DFT results

Q: What does r²SCAN+rVV10 give for Sc6Pt5 (space group Immm, no. 71)?
A: The V/N is 19 Å3/atom.

Task: estimate the r²SCAN+rVV10 result for a (131)-oriented Ti3CuO surface (space group Cmcm, no. 63).
Answer: surface energy σ 2.3 J m-2

Q: What does HSE give for Cd(HF2)2 (space group Fddd, no. 70)?
A: The calculated band gap Eg is 7.2 eV.

Task: estimate the r²SCAN result for Hf2Ta3B6 (space group Cmmm).
Answer: rigidity modulus 211 GPa and Young's modulus 499 GPa